Calculated properties

Task: estimate the PET-OMat-S (machine-learned potential) result for C2NbSc (R-3m, #166).
Answer: minimum optical phonon frequency ω_min at the Γ point (imaginary modes negative) 182.6 cm-1

Q: What does DFT-PBEsol give for delafossite CuGaO2 (R-3m) (at 10 GPa)?
A: The minimum optical phonon frequency ω_min at the Γ point (imaginary modes negative) is 127.5 cm-1, the one-third of the trace of the high-frequency dielectric tensor is 6.162, the mean long-wavelength refractive index is 2.482 and the extraordinary minus ordinary refractive index is -0.345.